Computed values

When the (100) orthorhombic Ba₆Mg₂In surface in Fmmm (12.1 Å film) is calculated with hybrid DFT (HSE06), the near-Fermi-level density of states (DOS, window half-width ≈ 0.2 eV) is 0.879 states/eV per atom. When orthorhombic CaZn₂AlSn in F222 is calculated with rev-vdW-DF2 (remark: doubtful), the near-Fermi-level density of states (DOS, window half-width ≈ 0.4 eV) is 0.269 states/eV per atom. When tetragonal Ca₂TaPt₃Ge₄ in P-4m2 is calculated with DFT (r2SCAN), the unit cell dimension a is 4.162 angstrom and the lattice parameter c is 11.01 angstrom. When a neutral Ge-on-Sn antisite (site 3 of 5) in Si6GeSn5 in Cm (36-atom cell, from the pure elements) is calculated with hybrid DFT (HSE06) (remark: doubtful: it includes the strain energy of another functional's geometry), the ΔE_f is -0.20 eV. When beta-copper tetraborate is calculated with DFT (PBEsol), the max. atomic spin moment m_s is 0.665 μ_B. When tungsten incorporated on the molybdenum sublattice (next to 3 Mo, 1 Ti and 12 V) in trigonal TiV₈Mo₃ in P3m1 (1 in 9) is calculated with DFT (r2SCAN), the unit cell dimension a is 4.970 angstrom, the lattice parameter c is 7.990 angstrom, the average distance from the dopant site to its 16 nearest neighbors is 2.919 angstrom and the relative variation of the volume per atom is -0.041 %. We ran PET-OMAD-S (machine-learned potential) on Ti5Re3 in Pmm2 and found that its bulk modulus B_0 is 165 GPa. When the (100) tetragonal CuFeSb surface in P4/nmm (7.7 Å film) is calculated with DFT (PBEsol), the magnetization M is 0.76 μ_B/atom. We ran OFR2 on sulfur incorporated on the nitrogen sublattice (next to 3 Hf and 3 Zr) in monoclinic Hf₃ZrC₃N in Cm (1 in 6) and found that its near-Fermi-level density of states (DOS, window half-width ≈ 0.4 eV) is 0.175 states/eV per atom. When CsRb2Au3As2 in R-3m is calculated with hybrid DFT (HSE06), the computed width of the largest electronic gap close to E_F is 1.800 eV and the computed energy of the lowest unoccupied state relative to the highest occupied state is 1.800 eV. We ran r2SCAN+D3(BJ) on a 2D slab of orthorhombic plutonium(III) iodide in Cmcm (1 layer) and found that its formation energy per atom is -1.64 eV/atom. When monoclinic Hf₃Pd₄Ge₂Si₂ in C2/m is calculated with DFT (PBEsol), the near-Fermi-level density of states (DOS, window half-width ≈ 0.4 eV) is 0.326 states/eV per atom. When cubic indium pyrosilicate in Fd-3m is calculated with DFT (r2SCAN), the computed width of the largest electronic gap close to E_F is 2.666 eV and the computed energy of the lowest unoccupied state relative to the highest occupied state is 2.666 eV. When a neutral vacant arsenic site in tetragonal CdPbAs₂ in I-42d (32-atom cell) is calculated with DFT (r2SCAN), the avg. 1NN radial relaxation around the defect (+ outward, − inward) is 0.046 angstrom and the maximum host-atom displacement Δr_max is 0.558 angstrom. When silver incorporated on the zinc sublattice in monoclinic Rb₄CdZnSn₂ in C2/m (1 in 4) is calculated with r2SCAN+D3(BJ)-ATM (remark: doubtful: the moment doesn't fit the electron count, so bands are partly filled on this k-mesh), the net spin magnetisation per cell is 0.781 μ_B and the max. atomic spin moment m_s is 0.128 μ_B. We ran vdW-DF3-opt1 on rubidium incorporated on the barium sublattice in orthorhombic BaCd₂ in Imma (1 in 8) (remark: doubtful: it includes the strain energy of another functional's geometry) and found that its substitution energy E_sub is 0.99 eV. When orthorhombic La₂CoIn in Cmcm is calculated with PET-OMat-S (machine-learned potential), the bulk modulus B_0 is 41 GPa. We ran hybrid DFT (HSE06) on the (11-20) hexagonal Cr₃N surface in P6₃22 (6.9 Å film) and found that its work function Φ is 3.70 eV. When the (10-10) hexagonal zirconium(II) oxide surface (12.1 Å film) is calculated with DFT (PBEsol), the γ_surf is 2.38 J/m^2. When Sr5CaO6 in C2/m is calculated with vdW-DF-C09 (remark: doubtful: it includes the strain energy of another functional's geometry), the formation energy per atom is -3.25 eV/atom. When chlorine incorporated on the carbon sublattice in orthorhombic Hf₄TiC₂N₃ in Immm (1 in 6) is calculated with r2SCAN+SOC (remark: doubtful: it includes the strain energy of another functional's geometry), the substitution energy E_sub is 2.86 eV. When orthorhombic Ta₃W₃Mo₂ in Immm is calculated with EAM (force field), the average volume per atom is 16.5 A^3/atom. When the (010) monoclinic scandium sesquitelluride surface in P2₁/m (4.1 Å film) is calculated with WC, the IP is 5.60 eV. We ran DFT (r2SCAN) on Ti6Co7Al16 in Fm-3m and found that its unit cell dimension a is 11.68 angstrom.